Ti₅ZnAl₄ (space group P4/mmm) by HSE -> calculated E_gap 0.00 eV